Calculated properties

crystal, symmetry, case, theory, remark, p-orbital spin population in the atom's PAW sphere [electrons]
alpha-aluminium oxide, -, "substitutional Y on the Al site paired with substitutional C on the Al site, charge +2, spin 1/2, about C1 symmetry, nucleus: O with 3 Al at 1.82 to 2.01 Å, with the most spin", hybrid DFT (HSE06), -, 0.557
monoclinic ZrO2, P21/c, "Ti on Zr's site next to Y on Zr's site, charge 0, spin 1/2, about C1 symmetry, nucleus: O with 3 Zr at 2.06 to 2.15 Å, 2.7 Å from the atom with the most spin", hybrid DFT (HSE06), "a lower, rearranged state exists", 0.025
β-gallia, -, "substitutional Zn on the Ga site paired with substitutional Li on the Ga site, charge 0, spin 1/2, on the Ga site with 4 O at a mean 1.84 Å and the Ga site with 4 O at a mean 1.84 Å, about C1 symmetry, nucleus: O with 2 Ga at 1.85 to 1.96 Å and 1 Zn at 1.94 Å, 2.28 Å from the atom with the most spin", hybrid DFT (HSE06), -, 0.276
rutile stannic oxide, "P42/mnm, tetragonal", "substitutional N on the O site paired with substitutional N on the O site, charge +1, spin 1/2, about C1 symmetry, nucleus: O with 3 Sn at 2.06 Å, 3.73 Å from the atom with the most spin", hybrid DFT (HSE06), this charge is never the stable one, 0.014
monoclinic HfO2, P21/c, "N on O's site next to Y on Hf's site, charge -1, spin 1/2, on the O site with 4 Hf at a mean 2.20 Å, about C1 symmetry, nucleus: O with 2 Hf at 2.00 to 2.08 Å and 1 Y at 2.16 Å, 2.67 Å from the atom with the most spin", hybrid DFT (HSE06), this charge is never the stable one, 0.021
wurtzite aluminum nitride, -, "H interstitial paired with substitutional Y on the Al site, charge 0, spin 1/2, about Cs symmetry, nucleus: N with 3 Al at 1.87 Å and 1 Y at 2.22 Å, 2.28 Å from the atom with the most spin", hybrid DFT (HSE06), this charge is never the stable one, 0.029
rutile titania, -, "substitutional Fe on the Ti site, charge -1, spin 5/2, about D2h symmetry, nucleus: O with 2 Ti at 1.90 to 1.91 Å and 1 Fe at 2.02 Å, 2.02 Å from the atom with the most spin, mean of 2 alike", hybrid DFT (HSE06), -, 0.055
β-silicon nitride, "P63/m, hexagonal", "substitutional Ti on the Si site paired with a Si-on-N antisite defect, charge +2, spin 3/2, on the N site with 3 Si at a mean 1.74 Å, about Cs symmetry, nucleus: N with 3 Si at 1.74 to 1.76 Å and 1 Ti at 2.75 Å, 2.75 Å from the atom with the most spin, mean of 2 alike", hybrid DFT (HSE06), the ground state is unsure, 0.016
hexagonal gallium(III) nitride, -, "substitutional In on the Ga site paired with substitutional B on the Ga site, charge +1, spin 1/2, about C1 symmetry, nucleus: N with 4 Ga at 1.95 Å, 2.97 Å from the atom with the most spin", hybrid DFT (HSE06), -, 0.033
HfZrO4, Pc, "La on Zr's site next to Si on Hf's site, polar orthorhombic phase, Hf and Zr in alternate (001) planes, charge 0, spin 1/2, about C1 symmetry, nucleus: O with 2 Hf at 2.09 to 2.22 Å, 1 O at 2.19 Å and 1 Zr at 2.20 Å, 2.19 Å from the atom with the most spin", hybrid DFT (HSE06), "a lower, rearranged state exists", 0.309
HfSiO4, I41/amd, "Y on Hf's site next to interstitial H, charge -1, spin 1/2, about C1 symmetry, nucleus: O with 1 Si at 1.62 Å, 1 Hf at 2.14 Å and 1 Y at 2.25 Å, 1.99 Å from the atom with the most spin", hybrid DFT (HSE06), this charge is never the stable one, 0.057